Simulation summary

When a 6-atom Ru cluster on TiN(111), with a full layer of NH in the places of the next N (lowest form found, unreacted with the surface) is calculated with PBEsol (remark: the same calculation in r2SCAN+rVV10 missed its lab check; the intact adatom is only metastable; rests on an intact structure that is metastable against reacting with the surface; an idealized termination), the E_b = [n E_adatom/slab − E_cluster/slab − (n − 1) E_slab]/n is 0.57 eV and the detachment energy of one atom to an isolated adatom is 1.61 eV.
When Pd4 cluster on Rh(111) (lowest-lying isomer found, unreacted with the support) is calculated with PBEsol (remark: the same calculation in r2SCAN+rVV10 missed its lab check; a larger cell may hold a lower, longer shape), the E_b = [n E_adatom/slab − E_cluster/slab − (n − 1) E_slab]/n is 0.35 eV, the detachment energy of one atom to an isolated adatom is 0.56 eV, the ΔE per atom relative to bulk metal is 0.37 eV, the E_bind per atom, free-atom reference (positive = stable) is 4.07 eV and the binding energy relative to separate adsorbed clusters of 2 and 2 atoms (positive if bound) is 0.79 eV.
When Bi_4 on Si(111):CH₃, one CH₃ per outermost Si atom (lowest-lying isomer found, unreacted with the support) is calculated with PBEsol (remark: the same calculation in r2SCAN+rVV10 missed its lab check), the E_b = [n E_adatom/slab − E_cluster/slab − (n − 1) E_slab]/n is 2.38 eV, the detachment energy of one atom to an isolated adatom is 4.01 eV, the E_bind per atom, free-atom reference (positive = stable) is 2.43 eV and the binding energy relative to separate adsorbed clusters of 2 and 2 atoms (positive if bound) is 3.42 eV.